Relaxed structures from a DFT study of these cases:
- the B-C pair (interstitial B and interstitial C) in Ru (P63/mmc); 96-site supercell
- interstitial B in Ru (P63/mmc); 96-site supercell
- interstitial C in Ru (P63/mmc); 96-site supercell

They can include metastable forms, forms that only their symmetry keeps from distorting, and reference structures, such as a clean host or a free molecule. Many lattices were held, and may come from another functional. Learned potentials proposed many of the starting structures, and made any amorphous part.

A supercell with interstitial B and interstitial C (1 B, 1 C and 96 Ru atoms), relaxed in r2SCAN:
98
Lattice="10.8325 0 0 -5.4162 9.3812 0 0 0 12.8055" pbc="T T T"
C 6.77 2.345 0.192
Ru 5.191 1.434 1.052
Ru 8.349 1.434 1.052
Ru 0.023 1.559 1.067
Ru 2.685 1.559 1.067
Ru -1.299 3.94 1.071
Ru 1.354 3.902 1.066
Ru 4.008 3.94 1.071
Ru 6.77 4.169 1.052
Ru -2.7 6.276 1.067
Ru -0.006 6.257 1.066
Ru 2.714 6.257 1.066
Ru 5.409 6.276 1.067
Ru 1.354 8.536 1.071
Ru -4.062 8.599 1.068
Ru -1.369 8.582 1.067
Ru 4.077 8.582 1.067
B 6.77 2.345 1.976
Ru 6.77 0.705 3.245
Ru 1.354 0.782 3.212
Ru 4.028 0.762 3.236
Ru 9.513 0.762 3.236
Ru -0.001 3.132 3.21
Ru 2.709 3.132 3.21
Ru 5.35 3.165 3.245
Ru 8.191 3.165 3.245
Ru -1.35 5.469 3.21
Ru 1.354 5.472 3.199
Ru 4.058 5.469 3.21
Ru 6.77 5.512 3.236
Ru -2.708 7.818 3.212
Ru 0.005 7.816 3.21
Ru 2.703 7.816 3.21
Ru 5.416 7.818 3.212
Ru 0.007 1.564 5.346
Ru 2.701 1.564 5.346
Ru 5.408 1.559 5.345
Ru 8.133 1.559 5.345
Ru 1.354 3.911 5.337
Ru 6.77 3.919 5.345
Ru -2.704 6.26 5.346
Ru 0.001 6.253 5.337
Ru 2.707 6.253 5.337
Ru 5.412 6.26 5.346
Ru -4.062 8.599 5.335
Ru -1.357 8.593 5.346
Ru 4.065 8.593 5.346
Ru -1.341 3.916 5.362
Ru 4.049 3.916 5.362
Ru 1.354 8.585 5.362
Ru 1.354 0.78 7.469
Ru 4.059 0.78 7.469
Ru 6.77 0.78 7.471
Ru 9.481 0.78 7.469
Ru 0.004 3.13 7.47
Ru 2.704 3.13 7.47
Ru 5.415 3.128 7.471
Ru 8.126 3.128 7.471
Ru -1.35 5.474 7.47
Ru 1.354 5.472 7.472
Ru 4.058 5.474 7.47
Ru 6.77 5.476 7.469
Ru -2.709 7.818 7.469
Ru 0.001 7.813 7.47
Ru 2.708 7.813 7.47
Ru 5.418 7.818 7.469
Ru 0.008 1.565 9.593
Ru 2.7 1.565 9.593
Ru 5.409 1.559 9.595
Ru 8.131 1.559 9.595
Ru -1.345 3.914 9.585
Ru 1.354 3.91 9.604
Ru 4.053 3.914 9.585
Ru 6.77 3.917 9.595
Ru -2.703 6.26 9.593
Ru 0.001 6.254 9.604
Ru 2.707 6.254 9.604
Ru 5.411 6.26 9.593
Ru -4.062 8.599 9.602
Ru -1.357 8.592 9.593
Ru 1.354 8.589 9.585
Ru 4.065 8.592 9.593
Ru 6.77 0.715 11.713
Ru 1.354 0.783 11.727
Ru 4.017 0.756 11.689
Ru 9.524 0.756 11.689
Ru -0.004 3.131 11.731
Ru 2.712 3.131 11.731
Ru 5.359 3.16 11.713
Ru 8.182 3.16 11.713
Ru -1.353 5.467 11.731
Ru 1.354 5.472 11.741
Ru 4.061 5.467 11.731
Ru 6.77 5.525 11.689
Ru -2.707 7.817 11.727
Ru 0.005 7.819 11.731
Ru 2.703 7.819 11.731
Ru 5.416 7.817 11.727

A supercell with interstitial B and interstitial C (1 B, 1 C and 96 Ru atoms), relaxed in r2SCAN:
98
Lattice="10.8325 0 0 -5.4162 9.3812 0 0 0 12.8055" pbc="T T T"
Ru 8.237 1.528 0.997
Ru 2.676 1.578 1.043
Ru 5.297 1.615 0.953
Ru 4.045 3.921 1.05
Ru 6.756 4.008 0.995
Ru -0.004 6.224 1.049
Ru 1.438 8.532 1.019
Ru -1.442 8.567 1.016
Ru -0.002 1.556 1.067
Ru -1.339 3.922 1.056
Ru 1.355 3.91 1.065
Ru -2.714 6.262 1.067
Ru 2.711 6.263 1.066
Ru 5.419 6.256 1.063
Ru -4.056 8.598 1.065
Ru 4.056 8.601 1.068
B 6.777 2.356 2.134
C -0.01 9.364 2.134
Ru 1.361 0.789 3.202
Ru 3.962 0.82 3.249
Ru 9.498 0.773 3.219
Ru 0 3.131 3.205
Ru 2.713 3.123 3.201
Ru -1.345 5.471 3.201
Ru 1.349 5.477 3.203
Ru 4.056 5.466 3.201
Ru 6.774 5.492 3.213
Ru -2.732 7.799 3.22
Ru 2.737 7.797 3.225
Ru 5.417 7.819 3.204
Ru 6.874 0.704 3.316
Ru 5.329 3.207 3.271
Ru 8.218 3.164 3.274
Ru 0.016 7.725 3.253
Ru 0.006 1.56 5.344
Ru 1.357 3.909 5.339
Ru 2.714 6.25 5.347
Ru -2.708 6.254 5.343
Ru 5.416 6.257 5.334
Ru -4.065 8.598 5.335
Ru 4.072 8.594 5.347
Ru 2.694 1.572 5.369
Ru 5.41 1.565 5.373
Ru 8.153 1.568 5.396
Ru -1.338 3.92 5.38
Ru 4.045 3.919 5.376
Ru 6.774 3.921 5.353
Ru -0.001 6.239 5.376
Ru -1.361 8.592 5.355
Ru 1.364 8.571 5.403
Ru 1.351 0.78 7.472
Ru 4.057 0.78 7.473
Ru 6.773 0.78 7.477
Ru 9.489 0.778 7.478
Ru 0.005 3.126 7.473
Ru 2.702 3.129 7.475
Ru 5.415 3.132 7.474
Ru 8.127 3.132 7.482
Ru -1.355 5.473 7.479
Ru 1.357 5.468 7.475
Ru 4.063 5.477 7.472
Ru 6.769 5.476 7.468
Ru -2.712 7.816 7.469
Ru -0.004 7.812 7.48
Ru 2.719 7.81 7.48
Ru 5.418 7.816 7.47
Ru 0.004 1.566 9.602
Ru 2.696 1.569 9.594
Ru 5.414 1.565 9.597
Ru 8.13 1.565 9.6
Ru -1.35 3.91 9.606
Ru 1.352 3.91 9.604
Ru 4.053 3.916 9.596
Ru 6.773 3.914 9.592
Ru 0 6.25 9.605
Ru 2.708 6.25 9.602
Ru -2.707 6.254 9.595
Ru 5.413 6.258 9.601
Ru -4.067 8.6 9.599
Ru -1.357 8.593 9.594
Ru 1.355 8.594 9.601
Ru 4.067 8.596 9.599
Ru 1.348 0.785 11.727
Ru 4.033 0.776 11.671
Ru 6.775 0.777 11.701
Ru 9.496 0.772 11.698
Ru 0.002 3.128 11.74
Ru 2.698 3.133 11.727
Ru 8.134 3.136 11.721
Ru 5.406 3.154 11.678
Ru -1.355 5.472 11.731
Ru 1.354 5.469 11.739
Ru 4.056 5.476 11.73
Ru 6.772 5.492 11.694
Ru -2.721 7.809 11.698
Ru -0.003 7.808 11.719
Ru 2.722 7.81 11.705
Ru 5.415 7.82 11.735

A supercell with interstitial B and interstitial C (1 B, 1 C and 96 Ru atoms), relaxed in r2SCAN:
98
Lattice="10.8325 0 0 -5.4162 9.3812 0 0 0 12.8055" pbc="T T T"
Ru 5.318 1.503 0.987
Ru 8.231 1.522 0.983
Ru 2.699 1.567 1.035
Ru 4.039 3.925 1.046
Ru 6.776 4.033 0.997
Ru -0.004 6.242 1.035
Ru -1.364 8.603 1.049
Ru 1.365 8.568 1.03
Ru 0 1.558 1.064
Ru -1.336 3.922 1.053
Ru 1.355 3.909 1.064
Ru -2.716 6.253 1.061
Ru 2.714 6.251 1.057
Ru 5.42 6.257 1.072
Ru -4.067 8.599 1.059
Ru 4.07 8.605 1.061
B 6.756 2.362 2.101
Ru 6.884 0.703 3.215
Ru 1.36 0.79 3.202
Ru 3.953 0.818 3.183
Ru 9.504 0.773 3.219
Ru -0.003 3.131 3.199
Ru 2.711 3.124 3.202
Ru 5.323 3.224 3.236
Ru -1.347 5.472 3.201
Ru 1.348 5.479 3.203
Ru 4.053 5.469 3.202
Ru 6.774 5.495 3.217
Ru 0.016 7.734 3.158
Ru -2.734 7.801 3.181
Ru 2.736 7.795 3.18
Ru 5.416 7.82 3.203
Ru 8.211 3.16 3.264
C 5.392 0.002 4.309
Ru 0.006 1.559 5.343
Ru 1.356 3.91 5.339
Ru -2.709 6.265 5.341
Ru 2.71 6.261 5.341
Ru 5.415 6.258 5.343
Ru -4.058 8.596 5.332
Ru 4.056 8.591 5.34
Ru 2.674 1.581 5.362
Ru 8.166 1.574 5.375
Ru 5.42 1.672 5.393
Ru -1.343 3.921 5.372
Ru 4.052 3.914 5.374
Ru 6.761 3.914 5.353
Ru -0.001 6.223 5.356
Ru -1.452 8.535 5.387
Ru 1.437 8.528 5.411
Ru 1.349 0.782 7.476
Ru 4.051 0.784 7.491
Ru 6.778 0.783 7.492
Ru 9.487 0.78 7.478
Ru 0.003 3.126 7.468
Ru 2.7 3.13 7.478
Ru 5.414 3.143 7.505
Ru 8.128 3.131 7.478
Ru -1.355 5.471 7.479
Ru 1.354 5.468 7.475
Ru 4.058 5.475 7.476
Ru 6.771 5.474 7.473
Ru -2.726 7.809 7.503
Ru -0.003 7.806 7.494
Ru 2.724 7.806 7.507
Ru 5.416 7.82 7.472
Ru 0.003 1.567 9.601
Ru 2.699 1.566 9.601
Ru 5.414 1.564 9.603
Ru 8.13 1.565 9.603
Ru -1.35 3.91 9.603
Ru 1.352 3.909 9.604
Ru 4.056 3.914 9.608
Ru 6.771 3.914 9.605
Ru 0 6.249 9.605
Ru 2.708 6.249 9.608
Ru -2.708 6.253 9.604
Ru 5.413 6.257 9.599
Ru -4.068 8.599 9.607
Ru -1.359 8.594 9.601
Ru 1.355 8.593 9.605
Ru 4.067 8.595 9.604
Ru 1.349 0.784 11.731
Ru 4.042 0.772 11.698
Ru 6.773 0.772 11.718
Ru 9.499 0.773 11.698
Ru 0.003 3.129 11.736
Ru 2.701 3.132 11.731
Ru 5.407 3.136 11.719
Ru 8.135 3.136 11.717
Ru -1.354 5.473 11.73
Ru 1.355 5.47 11.739
Ru 4.06 5.476 11.734
Ru 6.768 5.496 11.7
Ru -2.71 7.816 11.733
Ru -0.002 7.813 11.732
Ru 2.714 7.811 11.73
Ru 5.414 7.817 11.736

A supercell with interstitial B and interstitial C (1 B, 1 C and 96 Ru atoms), relaxed in r2SCAN:
98
Lattice="10.8325 0 0 -5.4162 9.3812 0 0 0 12.8055" pbc="T T T"
Ru 5.313 1.504 1.024
Ru 8.228 1.504 1.024
Ru 6.77 4.028 1.024
Ru 0.004 1.558 1.072
Ru 2.704 1.558 1.072
Ru -1.319 3.929 1.081
Ru 1.354 3.904 1.068
Ru 4.027 3.929 1.081
Ru -2.711 6.261 1.072
Ru -0.004 6.257 1.068
Ru 2.712 6.257 1.068
Ru 5.419 6.261 1.072
Ru -4.062 8.599 1.06
Ru -1.361 8.599 1.072
Ru 1.354 8.559 1.081
Ru 4.069 8.599 1.072
B 6.77 2.345 2.138
Ru 1.354 0.781 3.202
Ru 4.037 0.767 3.217
Ru 9.504 0.767 3.217
Ru 0.002 3.132 3.206
Ru 2.707 3.132 3.206
Ru -1.349 5.471 3.206
Ru 1.354 5.472 3.202
Ru 4.057 5.471 3.206
Ru 6.77 5.502 3.217
Ru -2.708 7.818 3.202
Ru 0.003 7.814 3.206
Ru 2.705 7.814 3.206
Ru 5.416 7.818 3.202
Ru 6.77 0.669 3.262
Ru 5.318 3.184 3.262
Ru 8.222 3.184 3.262
Ru 0.008 1.562 5.337
Ru 2.7 1.562 5.337
Ru 1.354 3.908 5.338
Ru -2.706 6.262 5.337
Ru 0 6.254 5.338
Ru 2.708 6.254 5.338
Ru 5.414 6.262 5.337
Ru -4.062 8.599 5.334
Ru -1.359 8.593 5.337
Ru 4.068 8.593 5.337
Ru 5.406 1.558 5.35
Ru 8.134 1.558 5.35
Ru -1.334 3.921 5.37
Ru 4.042 3.921 5.37
Ru 6.77 3.92 5.35
Ru 1.354 8.576 5.37
Ru 4.046 0.772 7.441
Ru 9.494 0.772 7.441
Ru 6.77 5.491 7.441
Ru 1.354 0.783 7.468
Ru 6.77 0.773 7.456
Ru 0.009 3.128 7.467
Ru 2.699 3.128 7.467
Ru 5.409 3.131 7.456
Ru 8.132 3.131 7.456
Ru -1.349 5.479 7.467
Ru 1.354 5.472 7.474
Ru 4.057 5.479 7.467
Ru -2.707 7.817 7.468
Ru -0.003 7.809 7.467
Ru 2.712 7.809 7.467
Ru 5.415 7.817 7.468
Ru 5.324 1.51 9.563
Ru 8.217 1.51 9.563
Ru -0.003 1.56 9.599
Ru 2.711 1.56 9.599
Ru -1.32 3.928 9.583
Ru 1.354 3.907 9.604
Ru 4.028 3.928 9.583
Ru 6.77 4.015 9.563
Ru -2.712 6.254 9.599
Ru -0.001 6.255 9.604
Ru 2.709 6.255 9.604
Ru 5.421 6.254 9.599
Ru -4.062 8.599 9.6
Ru -1.356 8.603 9.599
Ru 1.354 8.56 9.583
Ru 4.064 8.603 9.599
C 6.77 2.345 10.663
Ru 1.354 0.787 11.735
Ru 4.015 0.754 11.724
Ru 9.526 0.754 11.724
Ru -0.001 3.133 11.734
Ru 2.709 3.133 11.734
Ru -1.35 5.469 11.734
Ru 1.354 5.472 11.746
Ru 4.058 5.469 11.734
Ru 6.77 5.527 11.724
Ru -2.704 7.815 11.735
Ru 0.005 7.816 11.734
Ru 2.703 7.816 11.734
Ru 5.412 7.815 11.735
Ru 6.77 0.673 11.762
Ru 5.322 3.182 11.762
Ru 8.219 3.182 11.762
